When perovskite-phase SrHfO3 with 1 zinc and 2 tantalum co-substituted for hafnium in every 8 formula units (lowest-energy configuration found, relaxed to zero stress, space group P-1) is calculated with r2SCAN+rVV10 (remark: not checked against measurements), the mean bond length of Sr is 2.699 Å, the shortest bond of Sr is 2.483 Å, the effective coordination number of Sr is 8.7, the largest displacement of Sr from its ideal site is 0.25 Å, the mean bond length of Zn is 2.101 Å and the shortest bond of Zn is 2.038 Å. We ran r2SCAN+rVV10 on perovskite SrZrO3 with 1 Zn for Zr and 1 O vacancy in 8 formula units (lowest arrangement found, stress-free, space group P1) (remark: not checked against measurements) and found that its mean bond length of Sr is 2.667 Å, its shortest bond of Sr is 2.488 Å, its effective coordination number of Sr is 7.5, its largest displacement of Sr from its ideal site is 0.25 Å, its mean bond length of Zr is 2.084 Å and its shortest bond of Zr is 1.898 Å. When perovskite SrHfO3 with 1 Bi for Sr and 1 Li for Sr in 8 formula units (lowest arrangement found, stress-free, space group Pm) is calculated with r2SCAN+rVV10 (remark: not checked against measurements), the mean bond length of Sr is 2.664 Å, the shortest bond of Sr is 2.467 Å, the effective coordination number of Sr is 8.1, the largest displacement of Sr from its ideal site is 0.25 Å, the mean bond length of Bi is 2.397 Å and the shortest bond of Bi is 2.230 Å.